{"compound": "NbW2C", "space_group": "Cmcm", "method": "GGA-PBEsol", "elastic Debye temperature [K]": 404.1}
{"compound": "La2Sc3In2N7", "space_group": "R3m", "method": "GGA-PBEsol", "elastic Debye temperature [K]": 498.7}
{"compound": "K2TeBr4I2", "space_group": "#87", "method": "GGA-PBEsol", "elastic Debye temperature [K]": 115.8}
{"compound": "Ti2WIn", "space_group": "#123", "method": "HSE", "elastic Debye temperature [K]": 357.1}
{"compound": "Y2PdTe", "space_group": "#166", "method": "GGA-PBEsol", "elastic Debye temperature [K]": 231.7}
{"compound": "Li2Ba2BiAs", "space_group": "#187", "method": "GGA-PBEsol", "elastic Debye temperature [K]": 229.3}
{"compound": "Au3BiSe4", "space_group": "#121", "method": "GGA-PBEsol", "elastic Debye temperature [K]": 115.0}
{"compound": "RaPtBr6", "space_group": "#166", "method": "HSE", "elastic Debye temperature [K]": 99.55}
{"compound": "CaNiCu2", "space_group": "#160", "method": "HSE", "elastic Debye temperature [K]": 288.9}
{"compound": "Rb2BeO2", "space_group": "#139", "method": "BEEF-vdW", "elastic Debye temperature [K]": 209.2}
{"compound": "Ga4AlAs2Sb3", "space_group": "#8", "method": "MACE-MPA-0+D3(BJ) (machine-learned potential)", "elastic Debye temperature [K]": 257.6}
{"compound": "Ga3BN2P2", "space_group": "#115", "method": "GGA-PBEsol", "elastic Debye temperature [K]": 607.6}
{"compound": "CaAuLi", "space_group": "#44", "method": "GGA-PBEsol", "elastic Debye temperature [K]": 187.0}
{"compound": "Mg4PAsI2", "space_group": "#10", "method": "PET-MAD-S 1.6+D3(BJ) (machine-learned potential)", "elastic Debye temperature [K]": 301.2}
{"compound": "AuAg", "space_group": "#59", "method": "GGA-PBEsol", "elastic Debye temperature [K]": 197.5}
{"compound": "ScInZr2N4", "space_group": "#65", "method": "GGA-PBEsol", "elastic Debye temperature [K]": 644.2}